compound & space group & case & theory & remark & γ_surf [J/m^2] \\
\hline
iron palladium(102) surface & P4/mmm, tetragonal & - & r2SCAN & perhaps lowered by a distortion & 1.9 \\
ScTiN (scandium titanium nitride) & Cmmm, orthorhombic & (010) slab & r2SCAN & - & 2.1 \\
Mn2Ni3Ga intermetallic & C2/m, monoclinic & (10-1) slab & r2SCAN & - & 1.8 \\
Ni15O16 & R-3m & (10-14) surface & RPBE & - & 0.5 \\
Cs2NdScS4 (cesium neodymium scandium sulfide) & P2/c, monoclinic & (10-1) slab & r2SCAN+rVV10 & - & 0.4 \\
As4BeCdSi2(103) surface & I-4, tetragonal & - & r2SCAN & may be polar & 0.8 \\
CeO48Sn16TcZr6(021) surface & C2/m, monoclinic & - & r2SCAN & - & 1.2 \\
CN2Ta2Ti(10-10) surface & P6_3/mmc, hexagonal & - & r2SCAN & - & 2.6 \\
Tm3Ru & Pnma & (010) surface & r2SCAN & - & 1.2 \\
Fe2Al2N (iron aluminum nitride) & P-4m2, tetragonal & (101) slab & r2SCAN & - & 1.5 \\
Cd2GeHgS6Sr(201) surface & Cc, monoclinic & - & r2SCAN & perhaps lowered by a distortion & 0.4 \\
CaY2O4 & Fd-3m & (311) surface & r2SCAN & - & 1.4 \\
LaCuSb2 (lanthanum copper antimonide) & I4/mmm, tetragonal & (101) slab & r2SCAN & - & 0.8 \\
Cu4Zn intermetallic & I4/mmm, tetragonal & (103) slab & r2SCAN+rVV10 & - & 1.8 \\
Ca24Mg7PtO32 (calcium magnesium platinum oxide) & C2/m, monoclinic & (201) slab & r2SCAN & - & 0.7 \\
AsCZr4(131) surface & Cmc2_1, orthorhombic & - & r2SCAN & - & 1.6 \\
AgAuO2 & P21/c & (100) surface & r2SCAN & - & 1.0 \\
BF7Pb2(01-12) surface & R-3m, rhombohedral & - & r2SCAN+rVV10 & perhaps lowered by a distortion & 0.1 \\
KPt4Ge12 & Im-3 & (310) surface & r2SCAN & perhaps lowered by a distortion & 0.8 \\
SrBiO3 & P21/c & (11-3) surface & r2SCAN & - & 0.7 \\
Fe6Ga & R-3m & (01-12) surface & r2SCAN & - & 2.4 \\
Cu2BeSiTe4 & I-42m & (112) surface & r2SCAN & may be polar & 0.5 \\
Be2SiC2 & P63cm & (10-10) surface & r2SCAN & - & 2.5 \\
SmRu2Si2 (samarium ruthenium silicide) & P4/nmm, tetragonal & (001) slab & r2SCAN & - & 1.7 \\